Calculated properties

compound  system  functional  remark  A_iso(³¹P) [MHz]  dipolar ³¹P hyperfine coupling T (A∥ = A_iso + 2T) [MHz]
GaP  V_P-Te_P, charge +1, spin 1/2, about C1 symmetry, nucleus: P with 4 Ga at 2.35 to 2.43 Å, 5.78 Å from the atom with the most spin  DD-PBE0 on HSE06 geometries  this charge is never the stable one; the isotropic part lacks core polarization  117  7.70
InP  P_In-C_P, charge 0, spin 1/2, about Cs symmetry, nucleus: P with 1 P at 2.37 Å and 3 In at 2.60 to 2.67 Å, 3.8 Å from the atom with the most spin, mean of 2 alike  r2SCAN on HSE06 geometries  the isotropic part lacks core polarization  190  19.6